Q: What does DFT-r2SCAN give for cubic lithium cesium molybdate?
A: The mean Cs Bader volume is 38.6 Å3, the mean Li Bader volume is 2.9 Å3, the mean Mo Bader volume is 11.6 Å3 and the mean O Bader volume is 20.0 Å3.

Task: estimate the DFT-r2SCAN result for Ni3PdO [Pm-3m].
Answer: mean Ni Bader volume 10.3 Å3, mean Pd Bader volume 17.2 Å3 and mean O Bader volume 7.5 Å3

Task: estimate the DFT-r2SCAN result for KRh2SbP [I4mm].
Answer: mean K Bader volume 21.2 Å3, mean Rh Bader volume 18.8 Å3, mean Sb Bader volume 32.7 Å3 and mean P Bader volume 22.0 Å3

Task: estimate the DFT-r2SCAN result for Fe2Co [Cmmm].
Answer: mean Fe Bader volume 11.3 Å3 and mean Co Bader volume 11.8 Å3